Calculations on monoclinic Si3C4 (C2/m, monoclinic) (sheared by +4.5% between the [100] and [010] axes) with PBE0 yield a theoretical E_gap of 2.01 eV.